DFT results

Sn3Ga12Sb6TeS2 (Fmm2)
functional: PBEsol
density ρ: 5.330 g/cm^3
average nearest-neighbor distance: 2.558 Å
unit-cell edge length a: 8.546 Å
length of lattice vector b: 25.58 Å
unit cell dimension c: 12.06 Å
avg. distance from Te to its 4 NNs: 2.780 Å

In4SrBaP4 (P2/m)
functional: r2SCAN
density ρ: 4.912 g/cm^3
average nearest-neighbor distance: 2.742 Å
unit-cell edge length a: 7.215 Å
length of lattice vector b: 4.166 Å
unit cell dimension c: 9.401 Å
∠(a, c) of the conventional cell: 104.8 °

Ni16Rh3IrW4 (P-43m)
functional: r2SCAN
density ρ: 12.94 g/cm^3
average nearest-neighbor distance: 2.442 Å
unit-cell edge length a: 6.536 Å
avg. distance from Rh to its 16 NNs: 2.740 Å
avg. distance from Ir to its 16 NNs: 2.739 Å

NbTaSr2O6 (Fm-3m)
functional: r2SCAN
density ρ: 6.864 g/cm^3
average nearest-neighbor distance: 2.179 Å
unit-cell edge length a: 8.080 Å
avg. distance from Sr to its 12 NNs: 2.857 Å

SrCo3Rh2P2 (Cm)
functional: r2SCAN
density ρ: 7.725 g/cm^3
average nearest-neighbor distance: 2.329 Å
unit-cell edge length a: 11.52 Å
length of lattice vector b: 3.663 Å
unit cell dimension c: 6.495 Å
∠(a, c) of the conventional cell: 123.4 °

AgCuPt4 (I-4m2)
functional: PBEsol
density ρ: 16.16 g/cm^3
average nearest-neighbor distance: 2.729 Å
avg. distance from Ag to its 16 NNs: 3.066 Å
avg. distance from Cu to its 16 NNs: 3.065 Å

In3Ag7 (C2/m)
functional: r2SCAN
density ρ: 9.784 g/cm^3
average nearest-neighbor distance: 2.913 Å
unit-cell edge length a: 15.06 Å
length of lattice vector b: 4.258 Å
unit cell dimension c: 5.946 Å
∠(a, c) of the conventional cell: 101.9 °

AuAgRb2Cs2P2 (C2)
functional: HSE06
density ρ: 4.941 g/cm^3
average nearest-neighbor distance: 3.002 Å
unit-cell edge length a: 7.881 Å
length of lattice vector b: 10.68 Å
unit cell dimension c: 6.418 Å
∠(a, c) of the conventional cell: 90.26 °

Y8C2SeS3 (C2/m)
functional: r2SCAN
density ρ: 4.648 g/cm^3
average nearest-neighbor distance: 2.578 Å
unit-cell edge length a: 13.35 Å
length of lattice vector b: 7.615 Å
unit cell dimension c: 7.804 Å
∠(a, c) of the conventional cell: 124.9 °

InMo4CrV6 (Imm2)
functional: r2SCAN
density ρ: 8.249 g/cm^3
average nearest-neighbor distance: 2.585 Å
unit-cell edge length a: 4.327 Å
length of lattice vector b: 6.157 Å
unit cell dimension c: 12.94 Å
avg. distance from Cr to its 8 NNs: 2.580 Å

In4KRb3Sb4H4 (R3m)
functional: HSE06
density ρ: 4.233 g/cm^3
average nearest-neighbor distance: 2.346 Å
unit-cell edge length a: 9.193 Å
unit cell dimension c: 20.04 Å
avg. distance from K to its 3 NNs: 2.834 Å
avg. distance from Rb to its 3 NNs: 2.921 Å

WMo3S4Se4 (Pm)
functional: HSE06+D3
density ρ: 6.686 g/cm^3
average nearest-neighbor distance: 2.422 Å
unit-cell edge length a: 5.528 Å
length of lattice vector b: 3.200 Å
unit cell dimension c: 12.86 Å
∠(a, c) of the conventional cell: 90.06 °